DFT results

wurtzite ZnS in P63mc was studied in DFT (r2SCAN), where its net magnetic moment equals 0.00 μB/atom.

Within r2SCAN+D4, LiRhP2O7 in P21 is found to have a net magnetic moment of 0.00 μB/atom.

Within r2SCAN+rVV10, GaAl31Sb38 in R3 is found to have a net magnetic moment of 0.00 μB/atom.

Within DFT (r2SCAN), HfCu3 in P6_3/mmc is found to have a net magnetic moment of 0.00 μB/atom.